First-principles data

compound; space group; case; functional; remark; result
ZnSe; -; Zn vacancy defect (Vac_Zn), spin magnetic moments of 1 and 0 μB in charge states +1 and 0, respectively; HISS; "the same atoms are lower as another defect; such values missed their lab check"; "effective phonon energy at charge +1, +1/0 configuration coordinate 12 meV; E(q = 0, Req of q = +1) − E(q = 0, Req of q = 0) 0.51 eV; Huang–Rhys factor on the q = 0 potential energy surface, starting from the q = +1 structure 36; effective phonon energy at charge 0, +1/0 configuration coordinate 13 meV; spectral width of the emission at T = 0 K (e⁻ capture, initial q = +1) 0.21 eV"
InGaZnO4; P2/m; Si on Ga's site next to interstitial F, with its cations ordered, net spin 1 μB at charge +1 and 0 μB at charge 0, in a metastable form at charge 0; HSE06; "the same atoms are lower as another defect; one vibration describes it poorly; such values missed their lab check"; "effective phonon energy at charge +1, +1/0 configuration coordinate 18 meV; Huang–Rhys factor on the q = 0 potential energy surface, starting from the q = +1 structure 56; effective phonon energy at charge 0, +1/0 configuration coordinate 34 meV"